Computed values

- one Pd adatom on free-standing monolayer 1H-MoS2 with two S vacancies, one per face at the closest possible separation, under 4% biaxial tensile strain: r2SCAN+rVV10 (remark: this method missed its lab check) Eb at the lowest-energy site, relative to the free atom (positive = bound) 4.65 eV, energy at the top of the pass-through barrier, relative to the atom far from the sheet -3.42 eV, energy at the most stable site relative to bulk Pd -0.21 eV, energy at the through-sheet saddle point with respect to bulk palladium 1.02 eV, ΔE at the most stable site, relative to an adatom on the defect-free sheet -1.76 eV, transition-state energy for passing through the sheet, relative to an adatom on the pristine sheet -0.53 eV
- an extra B atom in amorphous Ru50Ta50, in one cell, at the highest saddle of the easiest endless path, with nearby atoms Ru 2.05, Ru 2.07, Ta 2.21, Ta 2.22, Ru 2.50, Ta 2.51, Ta 2.70 Å away, without zero-point energy: PBEsol on rescaled r2SCAN geometries (remark: not checked against measurements; one hop may have a higher saddle; an unconverged hop may be higher; a learned potential made the glass) effective permeation barrier per atom, relative to α-rhombohedral B 0.67 eV, diffusion activation energy 2.01 eV
- GaN(0001), with three Cl for every four top Ga atoms, one impact of a neutral 5 eV H atom, incident along the normal, aimed at a point 0.1 Å from the highest Ga atom, on a line that passes 1.78 Å from Cl 1.8 Å above the top and 1.85 Å from Cl 1.8 Å above the top, slab at 0 K, depths below the host's highest atom, negative above it: r2SCAN molecular dynamics (remark: one trajectory, not a mean) rise in potential energy 0.3 fs into the simulation -0.03 eV, rise in potential energy 2.3 fs into the simulation 0.02 eV, rise in potential energy 4.4 fs into the simulation 0.24 eV, rise in potential energy 6.5 fs into the simulation 0.67 eV, rise in potential energy 8.7 fs into the simulation 0.32 eV, rise in potential energy 11.4 fs into the simulation 4.71 eV
- a-Al2O3 between two W(110) contacts (6.2 extra O/nm²), O atom (bonded to 2 Al at 1.77 to 1.87 Å and 1 W at 2.53 Å; bonded to the added W; 4.6 Å into the amorphous Al2O3 from the electrode's outer plane) at W on Al's site (2.4 Å into the amorphous Al2O3 from the electrode's outer plane) in a stack: r2SCAN ΔSCF (remark: atoms' shifts narrowly missed their lab check; one small model of the interface; the stack has a lower, rebuilt form; includes a wider rearrangement of the stack) change in the same atom's O 1s binding energy on introducing the defect -2.17 eV
- α-quartz SiO2(10-10) with 7.6 vicinal silanols per nm², ordered monolayer of the aminosilane C16H37NSi (O-H* + R-SiMe2(NMe2) → O-SiMe2R* + HNMe2, R = dodecyl), 2.55 molecules/nm², 2 per cell: rev-vdW-DF2 (remark: this kind of calculation missed its lab check) molecular layer thickness, taken as the vertical distance from the uncoated surface's top atom to the layer's top atom, H not counted 10.2 angstrom
- aqueous cleavage of the Si-H bond of Si(OSiH3)(SiH3)2-H (a cluster model of silicon's native oxide) by F⁻ with NH4⁺, extra explicit H2O: 3, etchant: 1 mol/L, preassociated, mechanism: associative: r2SCAN-D4/SMD//B3LYP-D4 (remark: this method missed its lab check; no saddle was found, so a constrained structure stands in for it) activation free energy from the separated reactants to the first transition state (Si–F bond formation) at 25 °C 56.0 kJ/mol
- 3C-SiC (space group F-43m) doped with 1.5×10²¹ cm⁻³ Se occupying 3.12% of the Si sites, periodic array of neutral dopants, at the undoped r2SCAN lattice, lowest competing form, site symmetry 3m: r2SCAN (remark: not checked against measurements) E_rel vs. the preferred configuration of -43m site symmetry -0.02 eV, average Se nearest-neighbor distance 2.054 angstrom, smallest interatomic separation between Se and its nearest neighbors (NN) 1.985 angstrom, d_max(Se–NN) 2.259 angstrom, shift of Se away from its nominal lattice site 0.06 angstrom, spin magnetic moment per dopant atom 0.72 Bohr magnetons
- the reaction cyclo[CH(SiH2)CHCHCHCH]* → (Cp)* + SiH2* on Si-terminated HfSi(210) (axes b < c < a): rev-vdW-DF2 (remark: not checked against measurements) ΔE_rxn (species adsorbed separately) -0.73 eV